Calculated properties

r2SCAN meta-GGA gives W₂O₅ (C2/c, monoclinic) (-1% biaxial strain in the (001) plane) a volume of 12 Å³ per atom. vdW-DF-cx predicts that Ni₄Pd₃Pt (I4/mmm, tetragonal) has a net moment of 0.5 μB per atom. DFT (PBEsol) predicts that HfNa₂F₆ (P3̄1m, trigonal) (remark: doubtful) has a mean distance to the nearest neighbour of 2.065 Å and a mean distance from the Hf site to its 6 nearest neighbours of 1.998 Å. DFT (PBEsol) predicts that ordered PdGe₀.₅Si₀.₅ (Pmc2₁, orthorhombic) has a density of states within about 0.2 eV of the Fermi level of 0.282 states/eV per atom. DFT (PBEsol) predicts that ZrPd3Ge2Si2 (Pm) has a density of 8.050 g/cm³, a mean distance to the nearest neighbour of 2.518 Å, a lattice constant a of 4.952 Å, a lattice constant b of 4.025 Å, a lattice constant c of 6.388 Å and a β of the conventional cell of 97.54 °. SCAN+rVV10 predicts that Ca2Ir2Al (Immm) (-0.75% uniaxial strain along [001]) has a calculated band gap of 0.0 eV. DFT-LDA predicts that VW₃S₆Se₂ (P3m1, trigonal) has a density of states within about 0.4 eV of the Fermi level of 0.206 states/eV per atom, a spin polarisation near the Fermi level of -4.70 % and a largest spin moment on one atom of 0.459 μB. r2SCAN meta-GGA gives C₁₄H₁₄Cl₂N₂OZn (P1̄, triclinic) (at 2 GPa) (remark: doubtful) a hole mass (harmonic mean over directions) of 1.781 m_e. TPSS predicts that VPd3 (Pm-3m) (+1.5% uniaxial strain along [001]) has a calculated band gap of 0.0 eV. SevenNet-0 (machine-learned potential) gives PtNiMo₅Ti (Pmm2, orthorhombic) a volume of 15 Å³ per atom. HSE06 hybrid DFT gives Sn₂SrRb₂S₄ (C2/m, monoclinic) (-1% biaxial strain in the (001) plane) a longest distance from S to its first shell of neighbours of 3.285 Å and a strain normal to the (001) plane of 0.495 %. DFT (PBEsol) gives PdY₄O₇ (C2/m, monoclinic) (remark: doubtful) a mean electron mass of 0.56 electron masses. SCAN predicts that AgHg₈ (I4/mmm, tetragonal) (remark: doubtful: it includes the strain energy of another functional's geometry) has an energy of formation of 0.1 eV per atom. r2SCAN meta-GGA gives Li2CaPH (Cmcm) (on the lattice of Li2SrPH) a calculated band gap of 1.6 eV. LDA (VWN) gives SnSi2C2 (R3m) a density of states within about 0.2 eV of the Fermi level of 0.135 states/eV per atom. SevenNet-l3i5 (machine-learned potential) predicts that Ru₆Nb₂Ta₃Ni (P4mm, tetragonal) has an energy of formation of -0.2 eV per atom.